DFT results

r²SCAN+rVV10 gives the etch step *In + *OH + HCl(g) + H2O(g) → *In-Cl + H2O(g) + H2O(g) (HCl turning OH into H2O, with H2O as the proton's relay, with its Cl going to In) on OH-terminated a-InGaZnO$_4$, 6.9 OH/nm² (in-plane supercell area: 1.16 nm2) (remark: one patch of a glass that a learned potential made; the surface is metastable, as it has a lower form) a d_In-Cl (new bond, product) of 2.44 angstrom.